An In atom (with a share of the trapped electrons; neighbours O at 2.16, 2.19 and 2.19 Å; nearest metal In at 2.85 Å; 2.6 Å from the defect) at interstitial H (charge -1; as a hydroxyl; nearest metals Ga at 2.2 Å, In at 2.6 Å, In at 2.6 Å, Zn at 2.9 Å and In at 3.4 Å) in amorphous phase of InGaZnO4 (270 K/ps quench) was studied in r²SCAN (remark: not checked against measurements; a learned potential made the glass; it may ionize in a larger cell; metals trap two of the electrons, and in HSE06 such forms are almost never as stable as charge +1; without the cell's charged background, about 0.2 eV higher per unit of positive charge; with the core hole its sign may differ), where its initial-state In 1s binding energy relative to the average for indium in the defect-free film equals 0.73 eV and its defect-induced initial-state shift in the In 1s binding energy of the same atom equals 0.24 eV.